DFT results

Formula; Symmetry; Case; Method; Remark; Surface energy per unit area [J/m2]
PtCuAl4; R-3m; (11-20) slab, 8.2 Å film; DFT-PBE; doubtful: it includes the strain energy of another functional's geometry; 1.43
B1 YN; -; (0 0 1) slab, 7.4 Å film; DFT (r2SCAN); -; 1.16